Calculated properties

Crystal  Space group  Case  Functional  Remark  Result
ZnGa2Se3S  Cm, No. 8  -  PET-OMat-S+D3(BJ) (machine-learned potential)  -  bulk modulus 46 GPa
Co2SbAsTe2  P21  -  DFT-r2SCAN  -  volume 19.2 Å³/atom
Ti5In  P-62m  +1% biaxial strain in the (0001) plane  SevenNet-l3i5 (machine-learned potential)  -  volume 18.3 Å³/atom
CdInPS  R3m  +1.2% uniaxial strain along [0001]  DFT-r2SCAN  -  volume 25.8 Å³/atom
Si7C  P-4m2, No. 115  -  Tersoff (force field)  -  volume 17.1 Å³/atom
ordered AlSb0.25P0.75  P21, No. 4  -  DFT-HSE06  -  volume 20.5 Å³/atom
SrPdP  I41md, No. 109  uniaxial strain ∥ [100]: -1.5%  DFT-r2SCAN  without LO-TO splitting  highest zone-center phonon 306 cm-1
CrB-type HfNi  -  -  PET-OMAD-S (machine-learned potential)  without LO-TO splitting  highest zone-center phonon 219 cm-1
AlPt  Pmma, No. 51  -  MACE-MPA-0 (machine-learned potential)  -  volume 14.7 Å³/atom
ordered AuBr0.5I0.5  P-421m, No. 113  -  PET-MAD-S 1.6+D3(BJ) (machine-learned potential)  -  lowest optical phonon at the zone centre (negative if imaginary) 21.58 cm⁻¹
CuAlBr4  I-4  -  DFT-PBEsol  -  electron effective mass 0.33 m_e
Ag2CdHfS2Te2  Fmm2, No. 42  -  vdW-DF3-opt2  -  hole mass (harmonic mean over directions) 0.531 m_e